{"formula": "SiIOH(ads) → OH(ads) + SiI(ads) on Si-terminated t-MoSi2(112)", "xc": "harmonic transition-state theory on rev-vdW-DF2", "remark": "this method missed its lab check on barriers; the surface itself rearranges; no saddle, as the path falls straight to the products; further bonds break past the saddle", "log10 of the site-normalized backward rate constant in s⁻¹ at unit coverages, 300 °C": 9.6}